Calculated properties

- hexagonal Nb₂MoCN₂ [P6̄m2]: GGA-PBEsol E_f -0.77 eV atom⁻¹
- tetragonal Ta₂RuAl₅ [P4/mmm]: GGA-PBEsol electronic density of states near the Fermi level (within about 0.2 eV) 0.529 states/eV per atom, Voigt–Reuss–Hill shear modulus 79.38 GPa, E_VRH 203.5 GPa, C11 228.6 GPa, C12 150.2 GPa, C13 100.1 GPa